Computed values

transition-state theory on r2SCAN+rVV10 gives the reaction SiH(NMe2)3 → SiH(NMe2)2* + NMe2* (SiH(NMe2)3 = tris(dimethylamino)silane) at a full inhibitor layer of butanethiol (bound by BuSH → C4H9S* + ½ H2; 6.1 per nm²) on bare W(110) (1.48 nm² cell, gas at 10 Pa) (remark: not checked against measurements; from a constrained structure, not a true saddle; with estimated vibrations) a log10 A (s⁻¹), reaction from the adsorbed state, 250 °C of 10.3 and a log10(k/s⁻¹) from the adsorbed state at 250 °C of -80.8. transition-state theory on r2SCAN+rVV10 predicts that the reaction Mo(CO)6 → MoC6O6(NH2)* (in which the surface's Si-N bond parts, with what it took from the surface in brackets) at a full inhibitor layer of octylphosphonic acid (bound by OctPO3H2 + NH2* → PC8H18O3* + NH3; 4.3 per nm²) on a-Si3N4 with 4.3 NH2/nm² and 4.3 NH/nm² (surface cell area 1.16 nm², p = 10 Pa) (remark: not checked against measurements; from a constrained structure, not a true saddle; its edge-sharing tetrahedra may be unusually reactive; one patch of a glass that a learned potential made; other bonds change too; the slab has a lower form; with estimated vibrations) has a log10 A (s⁻¹), reaction from the adsorbed state, 250 °C of 12.2 and a log10(k/s⁻¹) from the adsorbed state at 250 °C of -64.8. transition-state theory on r2SCAN+rVV10 predicts that the reaction [C5HF6O2]* + RuO4 → [C5HF6O2]O2RuO2* at a full inhibitor layer of hexafluoroacetylacetone (enol) (bound by Hhfac → C5HO2F6* + ½ H2; 2.5 per nm²) on bare Ru(0001) slab (surface cell area 1.57 nm², p = 10 Pa) (remark: not checked against measurements; with estimated vibrations) has a log10 A (s⁻¹), reaction from the adsorbed state, 250 °C of 10.9. transition-state theory on r2SCAN+rVV10 predicts that the reaction Si(NCO)4 → Si(NCO)3* + NCO* at a full inhibitor layer of butanethiol (bound by BuSH → C4H9S* + ½ H2; 6.1 per nm²), less one molecule per cell, on bare Cu(111) slab (surface cell area 1.48 nm², p = 10 Pa) (remark: not checked against measurements; a higher saddle may lie on the way; from a constrained structure, not a true saddle; with estimated vibrations) has a log10 A (s⁻¹), reaction from the adsorbed state, 250 °C of 11.8 and a log10(k/s⁻¹) from the adsorbed state at 250 °C of -13.0. transition-state theory on r2SCAN+rVV10 gives the reaction Hf(MeCp)2Me(OMe) → Hf(MeCp)2Me* + OMe* (Hf(MeCp)2Me(OMe) = methoxo(methyl)bis(methylcyclopentadienyl)hafnium) on clean C54-TiSi2(001) (surface cell area 1.57 nm², p = 10 Pa) (remark: this method missed its lab check on sticking probabilities; a lower, reacted state exists; the saddle may be that of another motion; the slab has a lower form) a log10 A (s⁻¹), reaction from the adsorbed state, 250 °C of 12.6 and a log10(k/s⁻¹) from the adsorbed state at 250 °C of 10.6. transition-state theory on r2SCAN+rVV10 gives the reaction N-H* + Ru(PhEt)(Et-chd) → N-Ru(PhEt)(Et-chd·H)* (Ru(PhEt)(Et-chd) = (1-ethyl-1,4-cyclohexadiene)(ethylbenzene)ruthenium) on amorphous Si2N2O (1.7 NH2/nm², 3.4 OH/nm², 3.4 NH/nm²) (surface cell area 1.18 nm², p = 10 Pa) (remark: this method missed its lab check on sticking probabilities; a lower path may exist; its edge-sharing tetrahedra may be unusually reactive; one patch of a glass that a learned potential made; the slab has a lower form; with estimated vibrations) a log10 A (s⁻¹), reaction from the adsorbed state, 250 °C of 12.1 and a log10(k/s⁻¹) from the adsorbed state at 250 °C of -4.6. transition-state theory on r2SCAN+rVV10 predicts that the reaction MoO2Br2 → MoOBr2* + O* at a full inhibitor layer of butanethiol (bound by BuSH → C4H9S* + ½ H2; 5.9 per nm²) on bare Mo(110) (1.54 nm² cell, gas at 10 Pa) (remark: not checked against measurements; from a constrained structure, not a true saddle; the adsorbed precursor is ionized, so this holds only at about one per cell; the inhibitors move aside, over an unknown barrier; the top may be a constrained point on the way into the layer; with estimated vibrations) has a log10 A (s⁻¹), reaction from the adsorbed state, 400 °C of 12.4 and a log10(k/s⁻¹) from the adsorbed state at 400 °C of -4.9. transition-state theory on r2SCAN+rVV10 predicts that the reaction Ru(EtCp)* + H2 → RuH* + EtCpH on amorphous MoO3 with 4.1 OH per nm² (a model of molybdenum's native oxide), carrying the product of O-H* + Ru(EtCp)(NC4H4) → O-Ru(EtCp)* + pyrrole (surface cell area 1.46 nm², p = 10 Pa) (remark: not checked against measurements; from a constrained structure, not a true saddle; one patch of a glass that a learned potential made; the precursor's own reaction is doubtful; with estimated vibrations) has a log10 A (s⁻¹), reaction from the adsorbed state, 250 °C of 10.9 and a log10(k/s⁻¹) from the adsorbed state at 250 °C of 5.7. transition-state theory on r2SCAN+rVV10 gives the reaction [C2H5O]* + Ru(tmm)(CO)3 → [C2H5O]Ru(tmm)(CO)2* + CO (Ru(tmm)(CO)3 = tricarbonyl(trimethylenemethane)ruthenium) at a full inhibitor layer of ethanol (bound by EtOH + OH* → C2H5O* + H2O; 5.7 per nm²), less one molecule per cell, on Co native oxide surface model: wurtzite CoO(0001), 5.7 OH/nm², all bridging (surface cell area 1.40 nm², p = 10 Pa) (remark: not checked against measurements; from a constrained structure, not a true saddle; other bonds change too; with estimated vibrations) a log10 A (s⁻¹), reaction from the adsorbed state, 250 °C of 13.0 and a log10(k/s⁻¹) from the adsorbed state at 250 °C of -16.0. transition-state theory on r2SCAN+rVV10 predicts that the reaction Hf(NEtMe)4 → C12H31HfN4* + H* (by C-H scission, with the H going to the surface's N; Hf(NEtMe)4 = tetrakis(ethylmethylamido)hafnium) on bare c-TaN(100) (distorted) (surface cell area 1.54 nm², p = 10 Pa) (remark: this method missed its lab check on sticking probabilities; a structure isn't fully relaxed; the ideal slab's distortion is peculiar to this cell; with estimated vibrations) has a log10 A (s⁻¹), reaction from the adsorbed state, 250 °C of 12.3 and a log10(k/s⁻¹) from the adsorbed state at 250 °C of 3.9. transition-state theory on r2SCAN+rVV10 predicts that the reaction O-H* + Hf(NMe2)4 → O-Hf(NMe2)3* + HNMe2 (Hf(NMe2)4 = tetrakis(dimethylamido)hafnium) at a full inhibitor layer of benzoic acid (bound by PhCOOH + OH* → C7H5O2* + H2O; 5.0 per nm²), less one molecule per cell, on a-HfO2 (6.7 OH/nm²) (surface cell area 1.19 nm², p = 10 Pa) (remark: not checked against measurements; a higher saddle may lie on the way; a surface atom is drawn up, over an unknown barrier; an unconfirmed saddle; one patch of a glass that a learned potential made; the inhibitors move aside, over an unknown barrier; with estimated vibrations) has a log10 A (s⁻¹), reaction from the adsorbed state, 250 °C of 9.9 and a log10(k/s⁻¹) from the adsorbed state at 250 °C of -15.1. transition-state theory on r2SCAN+rVV10 predicts that the reaction O-[C3H9Si]* + Co(iPr-amd)2 → O-Co(iPr-amd)* + [C3H9Si]iPr-amd (Co(iPr-amd)2 = bis(N,N'-diisopropylacetamidinato)cobalt) at a full inhibitor layer of (dimethylamino)trimethylsilane (bound by SiMe3(NMe2) + H* → SiC3H9* + C2H7N; 0.7 per nm²) on methylated amorphous SiO2 with 2.8 Si-CH3/nm² and 1.4 OH/nm² (model of SiOCH) (surface cell area 1.45 nm², p = 10 Pa) (remark: not checked against measurements; one patch of a glass that a learned potential made; the slab may have a lower form; with estimated vibrations) has a log10 A (s⁻¹), reaction from the adsorbed state, 250 °C of 11.5 and a log10(k/s⁻¹) from the adsorbed state at 250 °C of -10.2. transition-state theory on r2SCAN+rVV10 gives the reaction Si-H* + Mo(NtBu)2(NMe2)2 → Si-NMe2* + MoH(NtBu)2(NMe2) (Mo(NtBu)2(NMe2)2 = bis(tert-butylimido)bis(dimethylamido)molybdenum) on Si(100) (2×1) reconstructed surface with every dimer atom capped by one H (surface cell area 2.36 nm², p = 10 Pa) (remark: this method missed its lab check on sticking probabilities; a lower path may exist; with estimated vibrations) a log10 A (s⁻¹), reaction from the adsorbed state, 250 °C of 13.3 and a log10(k/s⁻¹) from the adsorbed state at 250 °C of 4.4. transition-state theory on r2SCAN+rVV10 gives the reaction Ru(PhEt)(Et-chd·H)* + H2 → Ru(Et-chd·H)(H2)* + PhEt (with further changes of bonds, with the co-reactant's H-H bond parted) on hydroxylated monoclinic ZrO2(-111), with 4.5 bridging OH per nm², carrying the product of O-H* + Ru(PhEt)(Et-chd) → O-Ru(PhEt)(Et-chd·H)* (1.33 nm² cell, gas at 10 Pa) (remark: not checked against measurements; a lower path may exist; an unconfirmed saddle; other bonds change too; the saddle may be that of another motion; with estimated vibrations) a log10 A (s⁻¹), reaction from the adsorbed state, 250 °C of 11.4 and a log10(k/s⁻¹) from the adsorbed state at 250 °C of -2.1. transition-state theory on r2SCAN+rVV10 predicts that the reaction MoCl5 → MoCl4* + Cl* at a full inhibitor layer of aniline (bound by aniline + OH* → C6H6N* + H2O; 4.9 per nm²) on hydroxylated (0001) surface of wurtzite ZnO with 5.6 bridging OH groups per nm² (surface cell area 1.44 nm², p = 10 Pa) (remark: not checked against measurements; a structure isn't fully relaxed; from a constrained structure, not a true saddle; the adsorbed precursor is ionized, so this holds only at about one per cell; the polar slab has an unscreened field; with estimated vibrations) has a log10 A (s⁻¹), reaction from the adsorbed state, 400 °C of 12.0 and a log10(k/s⁻¹) from the adsorbed state at 400 °C of -41.8. transition-state theory on r2SCAN+rVV10 gives the reaction WCl5 → WCl4* + Cl* at a full inhibitor layer of butanethiol (bound by BuSH → C4H9S* + ½ H2; 5.6 per nm²) on pristine (100) surface of TiN (surface cell area 1.78 nm², p = 10 Pa) (remark: not checked against measurements; from a constrained structure, not a true saddle; the inhibitors move aside, over an unknown barrier; the reference layer relaxed to a lower form; the top is only an upper limit; the top may be a constrained point on the way into the layer; with estimated vibrations) a log10 A (s⁻¹), reaction from the adsorbed state, 400 °C of 11.0 and a log10(k/s⁻¹) from the adsorbed state at 400 °C of -8.0.